Compound & Space group & System & Theory & Remark & Result \\
\hline
the gas-phase dissociative ionization e⁻ + SbOCl → SbO + Cl⁺ + 2 e⁻ & - & - & r²SCAN-D4//ωB97X-D3(BJ) & not checked against measurements & thermochemical threshold E$_{th}$(0 K) 16.51 eV \\
InGaZnO4 & P2/m & Mg on Zn's site next to a vacancy of Ga, Ga and Zn ordered in rows, charge -3, atom: Mg with 5 O at 1.96 to 2.06 Å, part of the defect & PBEsol ΔSCF on r²SCAN geometries & such values missed their lab check, which had only other elements; the frozen core may make Mg's shifts 10 to 20% too large & ΔE$_B$(Mg 2p) relative to Mg_Zn (q = 0) -1.32 eV \\
4H-SiC/SiO$_2$ heterostructure formed on the polar faces & - & Si atom (bonded to 3 O at 1.61 to 1.62 Å and 1 C at 1.88 Å; 1.2 Å into the amorphous SiO2 from the interface at the C face (000-1) of 4H-SiC) in a stack & HSE06 ΔSCF & atoms' shifts narrowly missed their lab check; one small model of the interface; the frozen core made Si's shifts 12% too large in test molecules; includes this model's interface dipole & Si 2p CLS vs. mean BE inside 4H-SiC 1.75 eV \\
180° domain wall on (100) in polar orthorhombic (Pca21) ZrO$_2$ & - & tetragonal pattern unchanged across the wall, polar layers lined up, nonpolar axes a and b strained by 0% and +3%, respectively & HSE06 on r²SCAN+rVV10 geometries & not checked against measurements & E$_{DW}$ 112.4 mJ/m²; coherent domain-wall motion barrier per step, with O kept in its cation tetrahedron 89.9 mJ/m² \\
initially clean diamond(100)-(2×1) with symmetric dimers after adsorption of 11.9 F atoms per nm² & - & cell area 1.01 nm² & r²SCAN+rVV10 & r2SCAN+rVV10's magnetism here may be an artefact & average Bader charge on added F atoms coordinated to 1 C -0.65 e; mean F-C bond distance for added F coordinated to 1 C 1.352 Å \\
α-quartz silicon dioxide & - & Pt interstitial defect, charge 0, atom: Si with 4 O at 1.64 to 1.80 Å and 1 Pt at 2.31 Å, 2.3 Å from the defect & HSE06 ΔSCF on r²SCAN geometries & such values missed their lab check; the frozen core may make Si's shifts 10 to 20% too large & binding-energy shift of the Si 2p photoemission peak from its position in the defect-free material -0.54 eV \\
*MoOCl$_4$ → *MoOCl$_3$ + *Cl over Mo(321) & - & - & optB88-vdW//rev-vdW-DF2 & the same calculation in rev-vdW-DF2 missed its lab check; it probably has a faster way to split; further bonds break past the saddle & activation energy (E$_a$) relative to the adsorbed reactant state 0.08 eV; E$_{TS}$ − E(gas-phase reactant) -6.72 eV \\
the aqueous cleavage of the Si-C bond of Si(OH)2-CH2 in the ring Si(OH)2CH2(SiH2CH2)2 (a cluster model of SiC or SiCO) by F⁻ & - & 3 further explicit waters, etchant at 1 mol/L, associative path & B3LYP-D4/C-PCM & this method missed its lab check & increase in Gibbs energy at 25 °C across the pair of points setting the barrier in ωB97M-V 165.8 kJ mol⁻¹ \\